We ran r2SCAN with HSE06 band edges on Al on the Zn site in dizinc stannate in Cmmm (growth conditions giving the lowest defect formation energy) (remark: further charges may be stable) and found that its charge-state 0 formation energy (E_F at the VB maximum) is 0.46 eV. When SnPtPd₃ in Pnma is calculated with r2SCAN, the V_zz at the Pt nucleus is -4.64 ×10²¹ V/m² and the asymmetry parameter of the electric field gradient at Pt is 0.55. When Ni₁₀YSr in Pmmm is calculated with r2SCAN+SOC, the magnetocrystalline anisotropy constant is 0.71 MJ/m³, the magnetocrystalline anisotropy (MCA) is 0.073 meV per magnetic atom, the magnetocrystalline anisotropy field μ₀H_A is 5.9 T, the κ (magnetic hardness) is 3.13 and the theoretical (BH)_max is 18 kJ/m³. We ran r2SCAN+SOC on FeCo3Ir4 in I4/mmm and found that its orbital moment of Ir for c-axis magnetisation is 0.048 Bohr magnetons and its Ir orbital moment for magnetization along the a axis is 0.058 Bohr magnetons. We ran r2SCAN with HSE06 band edges on Sn on Bi's site in Ba2BiSbO6 in R-3 (in the growth that favours it most) and found that its E_form (E_F at midgap) is 0.23 eV. When a complex of Sr on the Zr site and N on the O site in monoclinic zirconium(IV) oxide in P2₁/c is calculated with PBE0 (remark: N_O–Sr_Zr(+5) may not be converged), the trap level E_t − E_v (+5/+3) is 0.87 eV. When Li6MnBr8 in Fm-3m is calculated with r2SCAN+SOC, the orbital moment of Mn for c-axis magnetisation is 0.013 Bohr magnetons and the Mn orbital moment for magnetization along the a axis is 0.013 Bohr magnetons. We ran r2SCAN with HSE06 band edges on N on Zn's site in Ba2ZnN2 in I4/mmm (in the growth that favours it most) (remark: further charges may be stable) and found that its E_form (E_F at midgap) is 1.13 eV. When Cd₂HgSe₂S in Cmc2₁ is calculated with r2SCAN+rVV10 and r2SCAN, the hole polaron effective mass is 0.98 m₀. We ran r2SCAN+SOC on Pt₄Pd₃Fe in C2/m and found that its orbital moment of Fe with magnetisation in the [1 0 0.87] direction is 0.067 Bohr magnetons and its orbital moment of Fe with magnetisation in the [−0.04 0 1] direction is 0.065 Bohr magnetons. We ran r2SCAN+rVV10 on AuHgTlS₂ in P2/c and found that its asymmetry parameter of the electric field gradient at Tl is 0.94, its V_zz at the Hg nucleus is -17.2 ×10²¹ V/m², its asymmetry parameter of the electric field gradient at Hg is 0.96, its magnitude of C_Q(Hg) is 161 MHz and its highest Hg NQR frequency is 92.1 MHz. When PtSr₆P₂N in P2₁/c is calculated with r2SCAN+rVV10, the E_hull is 83 meV per atom, the energy of cohesion is 3.93 eV/atom, the density ρ is 4.63 g cm⁻³ and the formation energy per atom including spin-orbit coupling is -0.950 eV/atom.